At the MACE-MPA-0 (machine-learned potential) level, Sc4SnSbTe2 (P2/m) (remark: without LO-TO splitting) shows an ω_max(Γ) of 202 cm⁻¹.
At the vdW-DF3-opt1 level, the Ti-Cu-Al compound Ti2CuAl2 (No. 107) shows a near-Fermi-level density of states (DOS, window half-width ≈ 0.2 eV) of 0.669 states/eV per atom.
At the LDA level, the Fe-Ru-Cu compound Fe2Ru9Cu (No. 123) ((001) plane strained biaxially by -1.5%) shows a calculated bandgap of 0.0 eV.
At the LDA level, Hf3ZrCN2 (No. 160) (remark: doubtful: the cell's symmetry or starting geometry may have kept it from a lower structure) shows a near-Fermi-level density of states (DOS, window half-width ≈ 0.2 eV) of 0.550 states/eV per atom.
According to r2SCAN, magnesium cadmium oxide (MgCd5O6) (No. 157) has a ΔEf of -1.5 eV atom⁻¹.
At the PBEsol level, the Ni-Pt compound NiPt (No. 38) (uniaxially strained by -0.5% along [001]) shows a reflectivity at 589 nm of 69.90 %, a refractive index at a wavelength of 589 nm of 2.460, an imaginary part of the refractive index at 589 nm of 4.552, a refractive index at a wavelength of 193 nm of 1.414 and an imaginary part of the refractive index at 193 nm of 1.577.
At the PET-OMat-S (machine-learned potential) level, CoPd7 (I4/mmm) shows a Hill shear modulus of 53.10 GPa, a VRH Young's modulus of 143.1 GPa, a C11 of 194.5 GPa, a C12 of 136.2 GPa, a C13 of 138.1 GPa and a C33 of 194.5 GPa.
According to r2SCAN, HfTi2PdNi3P4 (No. 6) has a B0 of 169 GPa.
According to SevenNet-l3i5 (machine-learned potential), gold gallium germanide (Au2GaGe2) (No. 36) has a ΔEf of 0.0 eV atom⁻¹.
According to PBEsol, the Co-Cu-Pd compound CoCu5Pd3 (No. 44) has a maximum first-shell bond length around palladium of 2.689 Å.
At the PBEsol level, the Sc-Ta compound ScTa5 (No. 8) (at 1 GPa) shows a volume of 18 Å³ per atom.
At the PBEsol level, the Ta-Co compound Ta7Co (No. 200) shows a volume of 17 Å³ per atom.
According to LDA, AuAsSe (No. 11) (at 1.5 GPa) (remark: doubtful) has a near-Fermi-level density of states (DOS, window half-width ≈ 0.2 eV) of 0.378 states/eV per atom.
According to r²SCAN+rVV10, the Ti-Cu-Ni compound Ti4CuNi (No. 123) has a near-Fermi-level density of states (DOS, window half-width ≈ 0.2 eV) of 0.623 states/eV per atom.
At the OFR2 level, Li2CdGeSe2Te2 (No. 42) (remark: doubtful: it includes the strain energy of another functional's geometry) shows a ΔEf of -0.6 eV atom⁻¹.
At the HSE06 level, O1-NiO2 (initial structure: C2/m) (remark: doubtful: it includes the strain energy of another functional's geometry) shows a ΔE (vs. P-3m1 phase) of 0.03 meV per atom.